Simulation summary

Crystal & Symmetry & Theory & Calculated smallest direct gap [eV] \\
\hline
Li2MnTeSe & I212121, no. 24 & hybrid DFT (HSE06) & 2.79 \\